Calculated properties

Crystal & Space group & System & Method & Remark & Transition level above the valence band top at -2% biaxial strain in the (001) plane (+2/+1) [eV] \\
\hline
α-quartz silica & P3$_2$21 & complex of a C dopant on a Si site and interstitial Na, ground-state structure at each charge state q & HSE06 & the pair may not be bound; the supercell may bias an open shell's anisotropy; it may have changed its form; not checked against measurements & 0.173 \\